DFT results

Task: estimate the r²SCAN result for off-center F on Ni's site in Ni2Si (space group Pnma) (the 4c Ni site whose nearest neighbor is Si at 2.32 Å) (remark: not checked against measurements).
Answer: formation energy relative to the most stable F site in the extreme Ni-rich limit, where a native defect has zero formation energy 1.01 eV, formation energy relative to the most stable F site in the extreme Si-rich limit, where a native defect has zero formation energy 0.17 eV and formation energy above that of the most favorable F site, for chemical potentials at the middle of their allowed range 0.17 eV